{"formula": "(101)-oriented α-cristobalite SiO2 with 4.9 single surface silanol groups per square nanometer", "case": "etch step (*O)2GeF2 + HCl(g) → (*O)GeClF2 + *OH (HCl breaking the Ge-O back bond; once the site has reacted with 1 HF; Ge in place of the reacting Si atom), 1.63 nm² cell", "xc": "HSE06-D3(BJ)//r2SCAN+rVV10 with a ωB97M-V cluster correction", "remark": "not checked against measurements", "energy of adsorption before reaction (negative = favourable) [eV]": -0.38, "reaction energy from separated reactants to product [eV]": -0.37}
{"formula": "Ru single atom on defective free-standing 1H-MoSe2 monolayer with a four-atom vacancy (1 Mo + 3 neighbouring Se) cut from the upper side", "xc": "RPBE on r2SCAN+rVV10 geometries", "remark": "the same calculation in r2SCAN+rVV10 missed its lab check", "E_bind at the most favourable binding site, free-atom reference, positive when bound [eV]": 6.19, "energy at the top of the pass-through barrier, relative to the atom far from the sheet [eV]": -5.10, "energy at the most stable site relative to an adatom on the pristine sheet [eV]": -4.28, "energy of the penetration transition state referenced to the adatom on the pristine sheet [eV]": -3.20}
{"formula": "Hf", "sg": "P63/mmc, #194", "case": "ruthenium diffusing by the vacancy mechanism, on Hf's site, paired with a vacancy of Hf", "xc": "r²SCAN", "local magnetic moment on Ru in the most stable configuration [Bohr magnetons]": 0.0, "ΔV_rel (ground state) [Å³]": -17.9, "shortest Ru-Hf distance in the lowest-energy state [angstrom]": 2.68}
{"formula": "Sb_6/TiN(100) (clean surface)", "case": "unreacted with the surface", "xc": "PBEsol", "remark": "the same calculation in r2SCAN+rVV10 missed its lab check", "energy of the heaped or upright form less the flat-lying form [eV]": -0.07}
{"formula": "Be-doped wurtzite ZnO with Be on 8.33% of cation sites", "case": "stress-free, one quasi-random Zn44Be4O48 cell, uniform polarization reversal through the layered hexagonal structure", "xc": "r²SCAN", "remark": "not checked against measurements", "polarisation switching barrier [meV per formula unit]": 146.5, "end-point energy difference of the switching path (final minus initial) at fixed dopant arrangement [meV per formula unit]": 0.0, "spontaneous polarisation along c, taken as half the switched charge [μC/cm²]": 87.4}
{"formula": "gas-phase reaction NH3 + cyclo[OSiH2OSiH2] → NH2SiH2OSiH2OH", "case": "second reactant: a molecular model of a siloxane ring of two Si; surface modeled: silica", "xc": "PBE0-D3(BJ)//ωB97X-D3(BJ)", "remark": "not checked against measurements", "ΔH_rxn at 298 K [kJ/mol]": -85.7}
{"formula": "aqueous conversion of [Zn(C2H7NO)2(H2O)2]²⁺ (octahedral, singlet, ligand bound by 2 alcohol OH and 2 amine N, protonated at coordinated alcohol O ×2) to [Zn(C2H7NO)2(H2O)3]²⁺ (octahedral, singlet, ligand bound by 1 alcohol OH and 2 amine N, protonated at alcohol O and coordinated alcohol O)", "case": "balanced by liquid water; ligand, in any protonation state: ethanolamine", "xc": "PBE0-D3(BJ)/SMD//B3LYP-D4 with no outer waters", "remark": "not checked against measurements", "standard Gibbs free energy change at 25 °C [kJ/mol]": 15.5}
{"formula": "amorphous Si3N4 with 4.3 NH2 and 4.3 NH per nm²", "case": "F atom (bonded to Si; F-Si 1.62 Å) of intact adsorbed SiF4, coverage 0.86 per nm²", "xc": "PBEsol ΔSCF on r2SCAN+rVV10 geometries", "remark": "not checked against measurements; one small patch, and a learned potential made the glass; the surface is metastable, as it has a lower form; at best metastable, as a reacted form is lower", "F 1s core-level shift with respect to Si-bound F in gaseous SiF4 [eV]": -4.43}
{"formula": "the aqueous half-reaction [Cu(C6H4O2)(H2O)2] + e⁻ ⇌ [Cu(C6H5O2)(OH)]⁻ + H2O", "case": "ligand, in any protonation state: catecholate", "xc": "r2SCAN-D4/SMD//B3LYP-D4 with no outer waters and a literature proton hydration energy", "remark": "the same calculation in ωB97M-V/SMD missed its lab check; the method's mean absolute error on like measurements is 0.26 V; a ligand is largely a radical, so the oxidation state is only formal", "standard reduction potential vs. SHE [V]": -0.04}
{"formula": "bare Pt(111) versus amorphous HfO2 with 6.7 OH per nm²", "case": "initial uptake of MoO2Cl2 after the inhibitor acetylacetone (enol) (100 Pa; a full layer wherever it stays), precursor at 10 Pa", "xc": "transition-state theory on optB88-vdW//r2SCAN+rVV10 (no better than guessing on published processes)", "remark": "r2SCAN+rVV10 missed its lab check on sticking probabilities; first steps on ideal surfaces, not a film's selectivity; one patch of a glass that a learned potential made; the limits are for a further step that takes 1 s or no time; this approach missed its lab check on selectivity; uptake on HfO2 is rough; uptake on Pt(111) may be too high", "lower bound on log10(r_uptake on Pt(111) / r_uptake on HfO2) at 250 °C": -2.2, "upper limit of the log10 uptake-rate ratio Pt(111)/HfO2 at 250 °C": 4.9}
{"formula": "organosilicate glass (SiCOH) with 25% of the bridging O atoms replaced by CH2 (Si32C16O48H32 supercell)", "case": "reaction Si-C + HCl → Si-Cl + H-C of one molecule with one Si-C bond, at one 1.87 Å bond picked for a low transition state, with the attacked Si bonded to 2 O and 2 C, and the leaving C to 2 H and 2 Si at angles of 108°, 108° and 120° to the bond", "xc": "transition-state theory on r2SCAN+rVV10", "remark": "not checked against measurements; the glass is a bond-switching model; no tunnelling or back reaction", "log10 of the attempt frequency in s⁻¹ at 25 °C, including the zero-point energy factor": 12.1, "common logarithm of the rate constant in s⁻¹ at T = 400 °C, given a molecule neighboring the bond": 2.2, "decadic logarithm of the rate in s⁻¹, normalised per bond, with the dissolved molecules in equilibrium with 1 bar of gas at 400 °C": -3.0, "log10 of the attempt frequency in s⁻¹ at 400 °C, including the zero-point energy factor": 12.5, "common logarithm of the rate constant in s⁻¹ at T = 900 °C, given a molecule neighboring the bond": 6.7, "decadic logarithm of the rate in s⁻¹, normalised per bond, with the dissolved molecules in equilibrium with 1 bar of gas at 900 °C": 0.8}
{"formula": "short-circuited RuAl/BaTiO3/RuAl (001) heterostructure with Ru-terminated RuAl and with BaTiO3 in the tetragonal P4mm phase", "case": "17 cation planes thick, ending in TiO2, CsCl-type RuAl strained to fit the film, abrupt single-domain model", "xc": "PBEsol on r2SCAN+rVV10 geometries", "remark": "not checked against measurements; the electrode is strained by up to 5.9%; carriers spilled into the film in r2SCAN+rVV10, so barriers and fields reflect a pinned band edge, not the interface", "normal component of the electric field within the film (negative if directed against the polarisation) [MV/cm]": -1.9}
{"formula": "bare Ru(0001)", "case": "reaction Ru(tmm)(CO)3 → C7H5O3Ru* + H* (by C-H scission; Ru(tmm)(CO)3 = tricarbonyl(trimethylenemethane)ruthenium) at a full inhibitor layer of acetic acid (bound by AcOH → C2H3O2* + ½ H2; 7.6 per nm²), 1.57 nm² cell, gas at 10 Pa", "xc": "transition-state theory on optB88-vdW//r2SCAN+rVV10", "remark": "not checked against measurements; from a constrained structure, not a true saddle; the inhibitors move aside, over an unknown barrier; with estimated vibrations", "log10 of the first-order rate constant for reaction of the adsorbed species, in s⁻¹, at 250 °C": -41.0}
{"formula": "ordered Sc0.125Al0.875N", "sg": "Cm, #8", "case": "sodium on the scandium site, an ordered alloy", "xc": "r2SCAN with HSE06 band edges + a polaron self-interaction correction", "zero-phonon line (ZPL) for electron capture at q = -1 [eV]": 2.92, "Franck–Condon shift for electron capture at charge -1 [eV]": 0.65, "mean phonon energy ħω for electron capture at q = -1 [meV]": 77, "lower bound on the Huang–Rhys factor S for electron capture in charge state -1": 8.5, "classical electron capture barrier for charge state -1 [eV]": 1.99, "luminescence band width at 300 K for capture of an electron by the defect with charge -1 [eV]": 0.55}
{"formula": "LaNi2AsN", "sg": "Cmcm, #63", "case": "r2SCAN structure, axes a < c < b", "xc": "r²SCAN", "average Fermi velocity [×10⁵ m/s]": 3.01}
{"formula": "dissociation step *CH3CH → *CH3 + *CH on the (110) facet of RhAl terminated by both Al and Rh", "xc": "r2SCAN+rVV10//rev-vdW-DF2", "remark": "not checked against measurements", "surface reaction energy ΔE, each adsorbate in its own cell [eV]": 0.28}